Computed values

compound  space group  case  theory  remark  E$_{form}$ [eV]
ordered Si$_{0.5}$Sn$_{0.5}$  P1  neutral interstitial Si, 24-atom supercell, Si-rich conditions  PBE  doubtful: it includes the strain energy of another functional's geometry  2.56